{"formula": "RuCuGa2(110) surface", "sg": "P4/mmm, #123", "case": "4.4 Å thin film", "xc": "LDA (VWN)", "density of states within about 0.2 eV of the Fermi level [states/eV per atom]": 0.621}
{"formula": "BaPt4Ge12", "sg": "Im-3, #204", "case": "aluminum incorporated on the platinum sublattice (Al_Pt), substituted fraction x = 1/8", "xc": "HSE06", "substitution energy [eV]": 1.68}
{"formula": "CeTeCl", "sg": "P4/nmm", "xc": "HISS", "remark": "doubtful", "theoretical band gap [eV]": 1.21}
{"formula": "Ca2MgO3", "sg": "Immm", "case": "(100) surface, 9.7 Å film", "xc": "MS-PBEl", "electron affinity [eV]": 1.37}
{"formula": "La3Au3AlGa5", "sg": "Cm", "xc": "r²SCAN", "density of states within about 0.4 eV of the Fermi level [states/eV per atom]": 0.440, "energy of mixing from LaAuGa2 and LaAuAl2 in the R-3m structure [meV/atom]": 0.055}
{"formula": "TiFe2Al", "sg": "P4/mmm, #123", "case": "cadmium incorporated on the aluminum sublattice (Cd_Al), dopant: Cd, 12.5%", "xc": "PBEsol", "density of states within about 0.4 eV of the Fermi level [states/eV per atom]": 0.947, "net spin moment of the cell [μB]": 6.715, "largest spin moment on one atom [μB]": 0.655}
{"formula": "CaCu2Al(11-20) surface", "sg": "R3m, #160", "case": "10.4 Å thin film", "xc": "HSE06", "theoretical band gap [eV]": 0.00}
{"formula": "In2Al5P3As4", "sg": "R3m, #160", "case": "sulfur incorporated on the arsenic sublattice (S_As) (site 3 of 4), substituted fraction x = 1/12", "xc": "rev-vdW-DF2", "theoretical widest gap near the Fermi level [eV]": 1.007, "theoretical gap between filled and empty levels [eV]": 0.000}
{"formula": "CsYIn2Br6", "sg": "R3, #146", "xc": "r²SCAN", "lattice constant a [Å]": 8.254, "lattice constant c [Å]": 20.98}
{"formula": "TaB", "sg": "Cmcm", "xc": "PBEsol", "density of states within about 0.4 eV of the Fermi level [states/eV per atom]": 0.208}
{"formula": "CdZn3Se2Te2", "sg": "P3m1", "case": "Hg substituting for Cd, 1 in 4", "xc": "r²SCAN", "lattice constant a [Å]": 4.225, "lattice constant c [Å]": 14.05, "mean distance from the doped site to its 4 nearest neighbours [Å]": 2.738, "change in volume per atom [%]": 0.064}
{"formula": "Bi2Se3(100) surface", "sg": "P21/m, #11", "case": "7.2 Å thin film", "xc": "HSE06", "mean distance to the nearest neighbour [Å]": 2.756, "distance between the film's outermost nuclei [Å]": 6.085, "shortest distance between two atoms [Å]": 2.678}
{"formula": "BaFeO6I", "sg": "P312, #149", "case": "neutral vacancy on the oxygen sublattice (V_O), 27-site supercell, all Δμ = 0 relative to the elemental phases", "xc": "rMS-RPBEl", "remark": "not the ground state; doubtful: it includes the strain energy of another functional's geometry", "defect formation energy [eV]": 0.16}
{"formula": "AgLiCdSiS4", "sg": "I-4, #82", "xc": "HSE06", "theoretical band gap [eV]": 2.90}
{"formula": "Ti2PtPd", "sg": "Cmmm, #65", "xc": "LDA", "density of states within about 0.4 eV of the Fermi level [states/eV per atom]": 1.113}
{"formula": "rock-salt InAs(110) surface", "case": "12.0 Å thin film", "xc": "r²SCAN", "work function [eV]": 4.80, "observed": "InAs (F-43m): work function = 4.9 eV (single crystal, (110) face, n-type)"}
{"formula": "NaFeAlH6", "sg": "P312, #149", "case": "neutral interstitial fluorine atom (F_i), 72-site supercell, all Δμ = 0 relative to the elemental phases", "xc": "LDA", "remark": "doubtful: it includes the strain energy of another functional's geometry", "defect formation energy [eV]": -3.80}
{"formula": "In4GaP4As", "sg": "Imm2", "case": "(010) surface, 6.2 Å film", "xc": "r²SCAN", "electron affinity [eV]": 4.73}
{"formula": "Ca3V2O8", "sg": "C2/m, #12", "case": "titanium incorporated on the vanadium sublattice (Ti_V), substituted fraction x = 1/8", "xc": "HSE06", "lattice constant a [Å]": 10.20, "lattice constant b [Å]": 5.518, "lattice constant c [Å]": 6.697, "mean distance from the doped site to its 4 nearest neighbours [Å]": 1.812, "change in volume per atom [%]": 2.375}
{"formula": "Sn2WMo2S10", "sg": "Cm, #8", "xc": "r2SCAN+D3(BJ)-ATM", "energy of formation [eV/atom]": -0.59}
{"formula": "ZrTaC2", "sg": "R-3m, #166", "case": "neutral interstitial boron atom (B_i), supercell of 32 atoms", "xc": "OFR2", "density of states within about 0.4 eV of the Fermi level [states/eV per atom]": 0.278}
{"formula": "Cu7Al", "sg": "Fm-3m, #225", "xc": "r²SCAN", "lattice constant a [Å]": 7.224}
{"formula": "YRh6Si4", "sg": "P-6m2, #187", "case": "iron incorporated on the rhodium sublattice (Fe_Rh) (4-fold site), substituted fraction x = 1/18", "xc": "PBEsol", "density of states within about 0.4 eV of the Fermi level [states/eV per atom]": 0.435}
{"formula": "BaMgAsF", "sg": "P4/nmm, #129", "xc": "HSE06", "theoretical smallest direct gap [eV]": 2.195}
{"formula": "Ta2MoN3", "sg": "P-6m2, #187", "xc": "PET-OMat-S (machine-learned potential)", "lowest optical phonon at the zone centre (negative if imaginary) [cm⁻¹]": 111.3}
{"formula": "Ag2RhBr6", "sg": "P-31m", "xc": "r2SCAN+rVV10", "density of states within about 0.4 eV of the Fermi level [states/eV per atom]": 0.784}
{"formula": "Hf3Mo2Pd(010) surface", "sg": "Cmmm, #65", "case": "13.7 Å thin film", "xc": "HSE06", "work function [eV]": 4.53}
{"formula": "L12 Ni3Ge(111) surface", "case": "10.2 Å thin film", "xc": "PBEsol", "surface energy [J/m2]": 1.95}
{"formula": "Zn12SiGe5O24", "sg": "P1, #1", "xc": "rigid-ion Morse (force field)", "remark": "doubtful: the cell isn't fully relaxed", "volume [Å³/atom]": 13.1}
{"formula": "MgScZr", "sg": "P4/nmm, #129", "xc": "PET-OMat-S (machine-learned potential)", "remark": "without LO-TO splitting", "top optical phonon [cm-1]": 248}
{"formula": "trirutile-type MgBi2O6(001) surface", "case": "9.8 Å thin film", "xc": "PBEsol", "ionization energy [eV]": 6.82}
{"formula": "PtAg2", "sg": "P2/m", "case": "(001) surface, 12.3 Å film", "xc": "HSE06", "remark": "doubtful: it includes the strain energy of another functional's geometry", "surface energy [J/m2]": 1.13}